Task: estimate the RPBE on r2SCAN geometries result for vacancy-mediated silicon diffusion in rhodium aluminide (RhAl) in Pm3̄m (occupying the Al lattice site, associated with a missing Al atom) (remark: not checked against measurements).
Answer: vacancy–solute binding energy, positive for attraction 0.28 eV

Q: What does DFT (r2SCAN) give for Y migration by the vacancy mechanism in Nb4N3 in I4/mmm (on Nb's site, paired with a vacancy of Nb) (remark: not checked against measurements)?
A: The vacancy–solute binding energy, positive for attraction is 0.08 eV.